UCa2Cs3S6 [No. 12] / r2SCAN+rVV10 / saturation magnetisation μ_0M_s: 0.033 T
NpPd2Cs2S4 [No. 12] / r2SCAN+rVV10 / saturation magnetisation μ_0M_s: 0.15 T / Fermi-level spin polarization: 7 %
C18H24CuN6O10 [No. 2] / r2SCAN+rVV10 / saturation magnetisation μ_0M_s: 0.023 T
Au2RhBa4 [No. 12] / r²SCAN / saturation magnetisation μ_0M_s: 0.012 T / Fermi-level spin polarization: -5 %